DFT results

Task: estimate the r2SCAN+D3(BJ) result for Ag$_{2}$RhI$_{6}$ (R$\bar{3}$).
Answer: volume per atom 32 A^3/atom

Task: estimate the r2SCAN+rVV10 result for LiYS$_{2}$ (I4$_{1}$/amd).
Answer: volume per atom 20 A^3/atom

Task: estimate the PET-OMAD-S (machine-learned potential) result for Zn6TeS5 (P31m).
Answer: volume per atom 21 A^3/atom

Task: estimate the PBEsol result for Al$_{4}$GaSb$_{3}$Se$_{3}$ (Pmm2).
Answer: volume per atom 28 A^3/atom